{"compound": "Ru(acac)3 adsorbed on hydroxylated monoclinic HfO2(-111), with 2.3 terminal OH and 2.3 bridging OH per nm²", "system": "molecular adsorption, coverage 0.57 nm⁻²", "method": "HSE06-D3//r2SCAN+rVV10", "remark": "not checked against measurements; partly dissociated, with a bond stretched by over 18%", "energy of adsorption, negative when adsorption is favorable [eV]": -2.50}
{"compound": "WCl₅ adsorbed on the α-cristobalite SiO₂ (101) surface with 2.4 OSiMe3 nm⁻² and 2.4 OH nm⁻²", "system": "molecular adsorption, coverage 0.61 nm⁻²", "method": "r2SCAN+rVV10 in VASP", "remark": "not checked against measurements; distant slab atoms move, so it may depend on the cell's size; one of several forms of this termination", "energy of adsorption, negative when adsorption is favorable [eV]": -0.91}
{"compound": "Me2S2 adsorbed on hydroxylated α-Al2O3(0001), with 15.3 bridging OH per nm²", "system": "molecular adsorption, coverage 0.73 nm⁻²", "method": "rev-vdW-DF2//r2SCAN+rVV10", "remark": "not checked against measurements", "energy of adsorption, negative when adsorption is favorable [eV]": -0.53}
{"compound": "acetylacetone (enol) adsorbed on GaN(0001), with NH2 on three in four of the top Ga atoms and NH3 on the rest", "system": "molecular adsorption, coverage 0.95 nm⁻²", "method": "HSE06-D3//r2SCAN+rVV10", "remark": "not checked against measurements; the slab has an unscreened polarization field", "energy of adsorption, negative when adsorption is favorable [eV]": -0.59}
{"compound": "HCN/MoSi₂(112) adsorption system (tetragonal phase, Si-terminated, 16.9 Si/nm² preadsorbed)", "system": "A = 1.24 nm²", "method": "rev-vdW-DF2", "remark": "this method missed its lab check on clean surfaces; the surface itself rearranges; the layer rearranges into a lower form than its reference; the layer has a lower arrangement that the search missed", "E_ad (negative = bound) [eV]": -1.80, "coverage-induced change in adsorption energy from the clean surface (positive if weaker) [eV]": -0.14}
{"compound": "cyclo-[CH(SiCl₃)CHCHCHCH] on Si-terminated TaSi₂(101̄2)", "method": "optB88-vdW//rev-vdW-DF2", "remark": "the same calculation in rev-vdW-DF2 missed its lab check", "E_ad (negative = bound) [eV]": -1.28, "energy of formation from HCl(g), SiH₄(g), CH₄(g) and H₂(g) [eV]": 2.04}
{"compound": "adsorbed CH₃CH₂OH on Rh(111) with preadsorbed CO at 9.9 per nm²", "system": "A = 1.01 nm²", "method": "optB88-vdW//rev-vdW-DF2", "remark": "the same calculation in rev-vdW-DF2 missed its lab check on clean surfaces", "E_ad (negative = bound) [eV]": -0.84, "coverage-induced change in adsorption energy from the clean surface (positive if weaker) [eV]": -0.03}
{"compound": "AlMe2Cl adsorbed on a free monolayer of WS2", "system": "molecular adsorption, coverage 0.72 nm⁻²", "method": "HSE06-D3//r2SCAN+rVV10", "remark": "not checked against measurements; counts from the monomer, though the vapour can be largely dimers", "energy of adsorption, negative when adsorption is favorable [eV]": -0.86}
{"compound": "SiH3F adsorbed on Si-terminated CoSi2(111)", "method": "RPBE//rev-vdW-DF2", "remark": "the same calculation in rev-vdW-DF2 missed its lab check", "E_ad (negative = bound) [eV]": 0.09, "formation energy (gas-phase references: HF, SiH₄, H₂) [eV]": -0.89}
{"compound": "trifluoroacetylacetone (enol) adsorbed on bare W(110)", "system": "molecular adsorption, coverage 0.88 nm⁻²", "method": "rev-vdW-DF2", "remark": "the same calculation in r2SCAN+rVV10 missed its lab check", "energy of adsorption, negative when adsorption is favorable [eV]": -2.91}
{"compound": "CH₂NH on Mo(111)", "method": "optB88-vdW//rev-vdW-DF2", "remark": "the same calculation in rev-vdW-DF2 missed its lab check", "E_ad (negative = bound) [eV]": -2.33, "formation energy (gas-phase references: CH₄, NH₃, H₂) [eV]": 0.01}
{"compound": "CHF₃ on the pristine bixbyite In₂O₃ (111) surface", "system": "molecular adsorption, coverage 0.56 nm⁻²", "method": "rev-vdW-DF2//r2SCAN+rVV10", "remark": "not checked against measurements", "energy of adsorption, negative when adsorption is favorable [eV]": -0.43}